Simulation summary

neptunium monosulfide (Fm-3m), (001) surface plane, 5.4 Å film by r2SCAN meta-GGA => work function 2.7 eV
ordered Sc0.375Ga0.625N (I-4m2) by GGA-PBEsol => 193 nm extinction coefficient 2.090, long-wavelength index of refraction (isotropic average) 2.554, n_e − n_o 0.009
Zn6TaTi2 (P6/mmm), silver substitutional on zinc, 1 in 18 by BEEF-vdW => density of states within about 0.4 eV of the Fermi energy 0.744 states/eV per atom
SrZn3 (C2/m), (100) surface, 10.6 Å film by PET-OMAD-S (machine-learned potential) => surface formation energy 0.6 J/m²
MgCaGe (Pnma), (001) surface plane, 12.4 Å film by HSE06 hybrid DFT => surface formation energy 0.9 J/m²
Co3ZrSc2 (P4/mmm), (110) surface plane, 8.8 Å film by r2SCAN meta-GGA => average nearest-neighbor distance 2.638 Å, slab thickness d between the centres of the outermost atoms 6.749 Å, shortest interatomic contact 2.576 Å
AuCo2Sc4 (R-3m), (0001) surface plane, 21.3 Å film by HSE06 hybrid DFT (remark: doubtful: it includes the strain energy of another functional's geometry) => surface formation energy 1.3 J/m²
NbBe3 (R-3m) by r2SCAN meta-GGA => density of states within about 0.4 eV of the Fermi energy 0.284 states/eV per atom
PdTa8 (I4/mmm) by MACE-MPA-0 (machine-learned potential) => G_VRH 51.63 GPa, E_Hill 143.4 GPa, single-crystal elastic constant C11 273.1 GPa, single-crystal elastic constant C12 187.6 GPa, single-crystal elastic constant C13 187.6 GPa, single-crystal elastic constant C33 263.9 GPa
Rh3Ni3MnTa (Amm2) by r2SCAN meta-GGA => mass density 11.47 g/cm³, average nearest-neighbor distance 2.590 Å, a-axis length 3.782 Å, cell parameter along the b axis 7.498 Å, lattice parameter c 7.358 Å, Rh–neighbour distance averaged over the 12 closest atoms 2.648 Å
TiTa2NbC4 (P4/mmm), neutral C vacancy (next to 1 Nb, 4 Ta and 1 Ti), 32-atom cell, from the pure elements by PET-MAD-S 1.6 (machine-learned potential) => formation energy E_f 0.9 eV
cristobalite-type germanium(IV) oxide (P41212), selenium substitutional on oxygen, 1 in 16 by AM05 (remark: doubtful: it includes the strain energy of another functional's geometry) => substitutional energy 2.6 eV